| Crystal | Symmetry | System | Functional | Net magnetic moment [μB per atom] |
|---|---|---|---|---|
| V2TiMoS8 | No. 25 | - | rVV10 | 0.11 |
| Ni3AgN | Pm-3m | +3% biaxial strain in the (001) plane | PBEsol | 0.07 |
| VFeF6 | No. 148 | -1% (0001) biaxial strain | PBEsol | 0.38 |
| KRhF6 | R-3 | - | BLYP | 0.25 |